compound  symmetry  case  theory  remark  result
gas-phase reaction Sn(allyl)Cl3 → SnCl3 + allyl  -  -  PBE0-D3(BJ)  not checked against measurements  ΔH_diss(298 K) of the bond 204.7 kJ/mol; ΔS(298 K, 1 bar) for the reaction 163 J/(mol K)
CoSi  #198  free-standing wire, 1 nm across and running along [110],, 46 atoms per unit cell, composition Co23Si23, T = 300 K, transport along the wire axis  PBEsol on rescaled r2SCAN geometries  not checked against measurements; another spin state competes  conductance in the ballistic limit 1.87 G₀; ballistic electrical conductance divided by cross-section area 0.185 ×10¹⁵ S/m²; ballistic conductance per unit area normalised by its bulk value 2.43; conductivity ratio σ/σ_bulk assuming equal, constant relaxation times 1.08; ratio of majority-spin to total ballistic conductance 48 %
fluorinated monoclinic HfO2(-111) surface at a F coverage of 18.3 nm⁻²  -  ligand transfer F* + GaCl3 → Cl* + GaFCl2, which hands Cl to a top Hf atom (originally bonded to 5 F and 3 O), 1.31 nm² surface cell  rev-vdW-DF2//r2SCAN+rVV10  r2SCAN+rVV10 missed its lab check on barriers; a higher saddle may lie on the way; other bonds change too; the starting site has a lower form; the surface is metastable, as it has a lower form  intrinsic barrier from the adsorbed state 0.73 eV; apparent activation barrier relative to the separated reactants 0.08 eV; reverse reaction barrier with the products still adsorbed 0.26 eV; Ea,overall (largest rise from any state to a later one, incl. desorption) 1.40 eV
methylated amorphous SiO2 (a model of SiOCH), with 2.8 Si-CH3 and 1.4 OH per nm²  -  reaction Hacac → acac* + H* (by O-H scission, opening one of the surface's Si-O bonds; Hacac = acetylacetone (enol)), 1.45 nm² cell, gas at 10 Pa  transition-state theory on ωB97M-V//r2SCAN+rVV10  r2SCAN+rVV10 missed its lab check on sticking probabilities; a lower path may exist; one patch of a glass that a learned potential made; the slab may have a lower form; with estimated vibrations  log10 of the net rate per site in s⁻¹ at 150 °C, for this reaction in the absence of competing ones -12.0; log10 of the net rate per site in s⁻¹ at 250 °C, for this reaction in the absence of competing ones -10.0; log10 of the net rate per site in s⁻¹ at 350 °C, for this reaction in the absence of competing ones -8.6; log10 of the net rate per site in s⁻¹ at 450 °C, for this reaction in the absence of competing ones -7.7
Hf-alloyed SrTiO3 perovskite with 1 Hf on the Ti sublattice per 4 formula units  -  (111) film at -2% biaxial strain, space group P1, pseudocubic axes a ≤ b ≤ c, single domain at 0 K and fixed strain  GGA-PBEsol  the same calculation in r2SCAN+rVV10 missed its lab check; for one orientation of the dopants; seems to include a switch that may be irreversible; the cell is polar, so this may be a frozen ferroelectric's response; r2SCAN+rVV10 missed a lab check of how strain shifts anatase's soft mode; omits the quantum motion that keeps real SrTiO3 non-polar  induced out-of-plane polarisation at a field of 1 MV/cm, in the softer sense 17.19 μC cm⁻²; stored energy density U (E = 1 MV/cm, out of plane, softer polarity) 5.82 J/cm³
V_OH defect (one H inside an O vacancy) in a-In-Ga-Zn-O with In:Ga:Zn = 3:1:2  -  site average  HSE06 + transition-state theory with r2SCAN prefactors  a learned potential made the glass; not checked against measurements; in r2SCAN it would probably ionise first at some sites  log10(k/s⁻¹) for the lowest-barrier M–H → hydroxyl conversion at 100 °C, q = +1 -2.7; log10(k/s⁻¹) for the lowest-barrier M–H → hydroxyl conversion at 250 °C, q = +1 1.9; log10(k/s⁻¹) for the lowest-barrier M–H → hydroxyl conversion at 400 °C, q = +1 4.4
an isolated pair of neutral Mg and Kr atoms  -  lowest electronic state found, head-on collision, by centre-of-mass energy  scalar-relativistic LDA  not checked against measurements  minimum interatomic separation R_min in a collision at 1000 eV 0.4811 Å; minimum interatomic separation R_min in a collision at 3000 eV 0.3149 Å
Ti2N  #136  bound O–vacancy pair, with the vacancy on the N site,, oxygen with 6 Ti in its first coordination shell  r²SCAN  -  closest O-Ti contact 2.08 Å; d(O–V_N) with the vacancy at the nearest ideal N site 0.00 Å
(2×1)-reconstructed Si(100) surface with one Si–OH and one Si–H per dimer, all Si–OH on the same side of the row  -  C atom (in a molecule with no bond to the surface; bonded to H and 2 C; one of 5 alike) of intact adsorbed aniline, coverage = 0.85/nm2  PBEsol ΔSCF on r2SCAN+rVV10 geometries  -  C 1s core-electron binding energy (CEBE) from the adsorbate-free substrate's vacuum level on a scale anchored to one measured line 289.25 eV
Au  #225  impurity-diffusion jump of one magnesium atom into a neighboring gold vacancy, jump vector (0, 0.5, 0.5) in fractional coordinates, jump length 2.92 Å  LAK + a wind-force scattering model  the same calculation in r2SCAN missed its lab check; the calculated sign isn't robust  electron-wind parameter K = ρZ_wind for I ∥ jump vector, counted negative when the wind drives the atom along the electron flow -22 μΩ-cm
gas-phase formation of Ta(CH3)2Cl3 and SiH2ClCH3 from Ta(CH3)3Cl2 and SiH2Cl2 via ligand exchange  -  -  ωB97M-V//ωB97X-D3(BJ)  not checked against measurements  298 K reaction enthalpy -65.9 kJ/mol; ΔGr at 1 bar and 100 °C -68.0 kJ/mol; ΔGr at 1 bar and 200 °C -68.9 kJ/mol; ΔGr at 1 bar and 300 °C -69.9 kJ/mol; ΔGr at 1 bar and 400 °C -71.0 kJ/mol
gas-phase reaction SiBr(CH3)3 → Si(CH2)(CH3)2 + HBr  -  -  transition-state theory on r2SCAN-D4//PBE0-D3(BJ) with Lindemann falloff  the same calculation in ωB97M-V missed its lab check on main-group rates; the saddle lies below the separated products  log₁₀ of the unimolecular rate constant k_uni (s⁻¹) at 300 °C in 100 Pa of N2 -12.0
a-In–Ga–Zn–O with cation ratio In:Ga:Zn = 1:1:2  -  Zn atom (bonded to 4 O; 2.32 Å from the defect) at interstitial H (charge -1; as a hydroxyl; nearest metals Zn at 2.3 Å, Zn at 2.5 Å, Zn at 2.6 Å, In at 2.9 Å and Zn at 2.9 Å)  r²SCAN  such values missed their lab check; a learned potential made the glass; it may ionize in a larger cell; metals trap two of the electrons, and in HSE06 such forms are almost never as stable as charge +1; includes a lasting rearrangement of the glass  ⁶⁷Zn NQCC (C_Q) -23.3 MHz; EFG tensor asymmetry 0.77
the gas-phase dissociation BMe2(NSi2H6)⁻ → BMe2 + NSi2H6⁻  -  -  ωB97M-V//ωB97X-D3(BJ)  not checked against measurements; the ion is at best metastable  0 K dissociation energy 1.98 eV
amorphous In-Ga oxide (In:Ga = 3:1)  -  In atom (bonded to 6 O; 3.64 Å from the defect) at an O vacancy holding two H (charge +2; as one H on metal and a hydroxyl; the missing O was bonded to 1 In and 2 Ga; nearest metals In at 1.8 Å, Ga at 1.8 Å, Ga at 2.7 Å, Ga at 2.9 Å and Ga at 3.5 Å)  r²SCAN  such values missed their lab check, which had only other elements; a learned potential made the glass  indium-115 quadrupolar coupling C_Q 222 MHz; EFG tensor asymmetry 0.09
hydrogenated amorphous silicon carbonitride (SiCN:H) with 21% H (modelled as Si46N32C26H28)  -  one CH4 molecule, at one cell's bottleneck, in a ring of 11 Si, 5 C and 6 N atoms, centred 1.82 Å from the nearest atom of the undisturbed glass, closest contact H to H 1.73 Å  r2SCAN+rVV10  the glass is a bond-switching model; for the intact gas, which may also react with the glass  hop length d over the migration barrier 5.7 Å; maximum net displacement of a glass atom in the jump over the barrier 0.2 Å; diffusion barrier of that individual hop from its less stable site, with coarser settings 0.93 eV; migration energy Em for that individual jump from its deeper side, computed with coarser settings 1.01 eV
gaseous AsS2  -  name: arsenic disulfide  B2GP-PLYP-D3(BJ)//ωB97X-D3(BJ)  not checked against measurements  first vertical ionization energy 9.42 eV; adiabatic ionisation potential (AIP) for forming the rearranged cation 7.93 eV; vertical electron affinity EA_v 2.86 eV; adiabatic electron affinity 3.24 eV; vertical detachment energy (VDE) of the anion 3.46 eV
Be–La pair (neutral atoms, isolated)  -  CM-frame energies, classical scattering off the repulsive wall of the lowest electronic state found  scalar-relativistic PBE0  not checked against measurements  momentum-transport cross section for collisions at 100 eV 2.73 Å²; momentum-transport cross section for collisions at 300 eV 1.44 Å²; momentum-transport cross section for collisions at 1000 eV 0.638 Å²; momentum-transport cross section for collisions at 3000 eV 0.262 Å²
the gas-phase ion-pair formation e⁻ + ZrF2(OH)2 → ZrF2(OH)⁺ + OH⁻ + e⁻  -  -  ωB97M-V//ωB97X-D3(BJ)  not checked against measurements  thermochemical threshold at 0 K 11.09 eV
Be–Cs pair (neutral atoms, isolated)  -  head-on impact, CM-frame energies, lowest electronic state obtained  scalar-relativistic CCSD(T)  not checked against measurements  minimum interatomic separation R_min in a collision at 1 eV 2.525 Å; minimum interatomic separation R_min in a collision at 3 eV 2.051 Å; minimum interatomic separation R_min in a collision at 10 eV 1.545 Å; minimum interatomic separation R_min in a collision at 30 eV 1.211 Å; minimum interatomic separation R_min in a collision at 100 eV 0.865 Å; minimum interatomic separation R_min in a collision at 300 eV 0.608 Å
bare Mo(110) slab  -  reaction ZnEt2 → ZnC2H5* + C2H5* (ZnEt2 = diethylzinc), 1.12 nm² supercell  rev-vdW-DF2//r2SCAN+rVV10  not checked against measurements  ΔE_rxn (separated reactants → adsorbed products) -2.43 eV
gaseous HfS2  -  name: hafnium disulfide  ωB97M-V//ωB97X-D3(BJ)  not checked against measurements  first vertical ionization energy 8.56 eV; adiabatic ionization energy (AIE) 8.21 eV; vertical electron affinity EA_v 2.42 eV; adiabatic electron affinity 2.53 eV; vertical detachment energy (VDE) of the anion 2.69 eV
Al3Sc  Pm-3m  Cl trapped at a vacancy of Al, Cl next to 8 Al and 4 Sc, including the vacancy's formation, Cl taken from Cl2 gas, removed Al referred to the pure element  r2SCAN+rVV10 on rescaled r2SCAN geometries  not checked against measurements  heat of solution without zero-point correction 1.31 eV; solution energy with zero-point vibrational energy (ZPVE) evaluated at the r2SCAN level 1.31 eV
wurtzite GaN  P63mc  Au on Ga's site, net spin 2 μB at charge 0 and 1 μB at charge -1  DD-r2SCAN  such barriers missed their lab check, and real ones can be far lower  Marcus barrier height for electron trapping at the defect with charge 0 1.18 eV; Marcus hole-capture barrier, q = -1 0.97 eV
a-In–Ga–Zn–O with cation ratio In:Ga:Zn = 4:2:3  -  In atom (bonded to 5 O; to 6 O without the defect; 3.65 Å from the defect) at interstitial H (charge +1; as a hydroxyl; nearest metals Zn at 2.2 Å, Zn at 2.6 Å, In at 2.6 Å, In at 2.7 Å and In at 2.8 Å)  LAK on r2SCAN geometries  such values missed their lab check, which had only other elements; a learned potential made the glass; the sign means little, as η is near 1  indium-115 quadrupolar coupling C_Q -234 MHz
elementary step N2H4(ad) → NH2NH(ad) + H(ad) on acac-modified Ru(0001) (ligand density 1.9 nm⁻²)  -  1.59 nm² cell, acac: acetylacetonate  rev-vdW-DF2  not checked against measurements  surface reaction energy ΔE, each adsorbate in its own cell 0.03 eV
the gas-phase ion-pair formation e⁻ + MgClBr → MgCl⁺ + Br⁻ + e⁻  -  -  r2SCAN-D4//ωB97X-D3(BJ)  not checked against measurements  thermochemical threshold at 0 K 8.55 eV
Al(hfac)Cl2 adsorbed on Al-terminated θ-CuAl2(001)  -  hfac: hexafluoroacetylacetonate  rev-vdW-DF2  this method missed its lab check on binding energies  harmonic free energy of adsorption at 10 Pa and 200 °C -1.15 eV; harmonic free energy of adsorption at 10 Pa and 300 °C -0.84 eV; harmonic free energy of adsorption at 10 Pa and 400 °C -0.54 eV
bromine-passivated Ge(100)-2×1 surface with one bromine atom on each dimer atom  -  etch step (*Ge)2(*GeBr)GeBr + HBr(g) → (*Ge)(*GeBr)GeBr2 + *GeH (HBr breaking the Ge-Ge back bond), 1.28 nm² surface cell  r2SCAN+rVV10  -  Ge-Br distance at the transition state (a bond that the reaction forms) 3.08 Å; Ge-H distance at the transition state (a bond that the reaction forms) 1.74 Å; scissile Br–H bond length in the transition structure 1.97 Å; TS bond distance of the Ge–Ge bond cleaved in the reaction 2.91 Å; TS imaginary frequency (lower bound) 401 cm^-1
diffusion of the Si vacancy along the coincidence interface of C54 TiSi2(001) with Ti-terminated TiN(111)  -  7 surface cells matched to 19, twisted by 4.2°, TiN under -3.1% and -3.6% strain, shortest axis taken as a and longest as c  RPBE  the same calculation in r2SCAN missed its lab check; an idealized interface; the host has moments that may be an artifact; not relaxed in its magnetic state; the interface was relaxed in a higher electronic state  diffusion barrier along [110] 1.02 eV; in-plane migration barrier perpendicular to [110] 1.02 eV; lowest-direction migration energy relative to bulk 0.62 eV; migration barrier in the easiest direction minus the bulk's, plus the segregation energy -0.98 eV
InGaZnO4 in the amorphous state  -  O atom (neighbours Zn at 1.98 Å (which has 4 O), In at 2.11 Å (6 O), In at 2.14 Å (3 O), Zn at 2.22 Å (4 O); 3.5 Å from the defect) at an O vacancy holding one H (charge 0; as H on metal; the missing O was bonded to 1 In and 3 Zn; nearest metals In at 1.6 Å, Zn at 2.2 Å, Zn at 2.3 Å, Zn at 3.0 Å and In at 3.2 Å)  HSE06 on r2SCAN geometries  a learned potential made the glass; it may ionize in a larger cell; this form is never the stable one in HSE06  s contribution to the local spin moment in the PAW sphere 0.008 electrons; p-electron spin moment of the atom within its PAW sphere 0.038 electrons
amorphous SiOCN with 11% H (modelled as Si40O40N18C10H14)  -  one NH3 molecule, at one cell's bottleneck, in a ring of 10 Si, 4 C and 6 O atoms, centred 1.13 Å from the nearest atom of the undisturbed glass, closest contact H to H 1.95 Å  rev-vdW-DF2 on r2SCAN+rVV10 geometries  not checked against measurements; the glass is a bond-switching model  permeation activation energy EP (maximum along the most favorable pathway through the glass, measured from the free gas) 0.62 eV; overall diffusion barrier along the optimal minimum-energy path (MEP) through the glass, referenced to the lowest-energy site 1.25 eV